Simulation summary

Q: What does TM give for VRh in Cmmm?
A: The density of electronic states g(E) within roughly 0.2 eV on either side of the Fermi level is 0.773 states/eV per atom and the average Fermi velocity is 2.677 10⁵ m/s.

Task: estimate the r2SCAN result for ZrCo₂P₂ in #139.
Answer: density of electronic states g(E) within roughly 0.2 eV on either side of the Fermi level 0.323 states/eV per atom, spin polarisation near the Fermi level -12.81 % and largest single-site spin moment (m_max) 0.705 μB

Q: What does HSE06 give for HfIrCoAl in #216?
A: The density of electronic states g(E) within roughly 0.2 eV on either side of the Fermi level is 0.196 states/eV per atom, the spin polarisation near the Fermi level is 99.99 %, the Voigt–Reuss–Hill shear modulus is 96.50 GPa, the VRH-averaged elastic modulus E is 247.3 GPa, the elastic tensor component C11 is 282.9 GPa and the elastic tensor component C12 is 141.5 GPa.

Task: estimate the MS-PBEl result for Nb2InC MAX phase in P63/mmc.
Answer: density of electronic states g(E) within roughly 0.2 eV on either side of the Fermi level 0.428 states/eV per atom

Task: estimate the LDA result for YRh₂Sn in #139 (+3% [110]/[001] shear strain).
Answer: density of electronic states g(E) within roughly 0.2 eV on either side of the Fermi level 0.437 states/eV per atom and average Fermi velocity 4.960 10⁵ m/s

Task: estimate the PBEsol result for ordered ZnSe₀.₅S₀.₅ in #160.
Answer: density of electronic states g(E) within roughly 0.2 eV on either side of the Fermi level 0.132 states/eV per atom

Q: What does HSE06 give for PdNiAuIn in #47 (-1% (001) biaxial strain)?
A: The density of electronic states g(E) within roughly 0.2 eV on either side of the Fermi level is 0.177 states/eV per atom, the strain energy is 1.994 meV per atom and the mean biaxial stress (tension positive) is -2.164 GPa.

Task: estimate the r2SCAN result for NbPtSi in P63mc (on the lattice of HfPtSi).
Answer: density of electronic states g(E) within roughly 0.2 eV on either side of the Fermi level 0.967 states/eV per atom, polarization-averaged intraband plasma energy 3.121 eV, Drude plasma frequency for light polarized in the basal plane 2.676 eV, ωp ∥ c 3.860 eV, directionally averaged resistivity–mean free path product 13.32 10⁻¹⁶ Ω m² and bulk resistivity × MFP, basal plane 15.54 10⁻¹⁶ Ω m²

Q: What does r2SCAN give for Ca2Pt3Sb in R-3m?
A: The density of electronic states g(E) within roughly 0.2 eV on either side of the Fermi level is 0.403 states/eV per atom, the polarization-averaged intraband plasma energy is 5.225 eV, the Drude plasma frequency for light polarized in the basal plane is 4.077 eV, the ωp ∥ c is 6.977 eV, the directionally averaged resistivity–mean free path product is 14.51 10⁻¹⁶ Ω m² and the bulk resistivity × MFP, basal plane is 20.40 10⁻¹⁶ Ω m².

Q: What does PBEsol give for VRuGe in #187 (using the NbRuGe cell parameters)?
A: The density of electronic states g(E) within roughly 0.2 eV on either side of the Fermi level is 0.790 states/eV per atom, the average Fermi velocity is 3.737 10⁵ m/s, the polarization-averaged intraband plasma energy is 4.687 eV, the Drude plasma frequency for light polarized in the basal plane is 4.112 eV, the ωp ∥ c is 5.666 eV and the directionally averaged resistivity–mean free path product is 9.682 10⁻¹⁶ Ω m².

Q: What does vdW-DF give for Sr₂IrRhN₂ in #47?
A: The density of electronic states g(E) within roughly 0.2 eV on either side of the Fermi level is 0.374 states/eV per atom.

Q: What does HSE06 give for BaCuZn₂Ga in #44?
A: The density of electronic states g(E) within roughly 0.2 eV on either side of the Fermi level is 0.370 states/eV per atom.

Task: estimate the LDA result for Ca₂IrNi in #160.
Answer: density of electronic states g(E) within roughly 0.2 eV on either side of the Fermi level 1.158 states/eV per atom, average Fermi velocity 2.121 10⁵ m/s and largest single-site spin moment (m_max) 0.000 μB

Task: estimate the PBEsol+SOC result for cerium oxyselenide in #164.
Answer: density of electronic states g(E) within roughly 0.2 eV on either side of the Fermi level 2.200 states/eV per atom, largest single-site spin moment (m_max) 0.813 μB and maximum absolute local orbital moment 0.672 μB

Task: estimate the HSE06 result for niobium(II) oxide in #221 (external pressure of 10 GPa).
Answer: density of electronic states g(E) within roughly 0.2 eV on either side of the Fermi level 0.254 states/eV per atom

Q: What does r2SCAN+rVV10 give for vanadium(IV) telluride in #160?
A: The density of electronic states g(E) within roughly 0.2 eV on either side of the Fermi level is 0.198 states/eV per atom, the average Fermi velocity is 1.776 10⁵ m/s, the spin polarisation near the Fermi level is 76.12 % and the largest single-site spin moment (m_max) is 1.281 μB.